{"formula": "Cs2Pt3S2Se2", "sg": "Fmm2", "case": "+2% biaxial strain in the (001) plane", "xc": "HSE06@PBE", "calculated energy band gap [eV]": 2.46}
{"formula": "Ge2C", "sg": "P3m1, no. 156", "case": "at 6 GPa", "xc": "LDA", "calculated energy band gap [eV]": 0.00}